Computed values

Task: estimate the MACE-MPA-0+D3(BJ) (machine-learned potential) result for ordered W0.25Mo0.75S2 [No. 25] ((010) in-plane biaxial strain of +1%).
Answer: strain energy Es 3.859 meV atom⁻¹ and average in-plane stress (tensile positive) 3.373 GPa

Q: What does PBE give for TiSiO4 [No. 65]?
A: The reciprocal of the direction-averaged inverse hole effective mass is 1.888 m₀, the Voigt–Reuss–Hill shear modulus is 144.5 GPa, the Young's modulus (Voigt–Reuss–Hill average) is 359.9 GPa, the Hill-averaged Poisson ratio is 0.245 and the speed of sound (longitudinal, polycrystalline) is 10.17 km s⁻¹.

Task: estimate the PBEsol result for Bi2O2Se [No. 139] (-4.5% [001] uniaxial strain).
Answer: average strain perpendicular to the loading direction 1.016 %

Task: estimate the SevenNet-0 (machine-learned potential) result for ZnNiZr6 [No. 200].
Answer: formation energy from the elements -0.10 eV atom⁻¹